First-principles data

Calculations on the C_B defect in boron nitride (#216) (charge 0, spin 1/2, about C3v symmetry, nucleus: B with 4 N at 1.55 to 1.56 Å, 2.35 Å from the atom with the most spin, mean of 3 alike) with hybrid DFT (HSE06) (remark: this charge is never the stable one; in a test radical the isotropic part was over 25% off the all-electron value) yield an isotropic ¹¹B hyperfine coupling constant of 17.9 MHz and a b(¹¹B) (A∥ = a + 2b) of 1.23 MHz.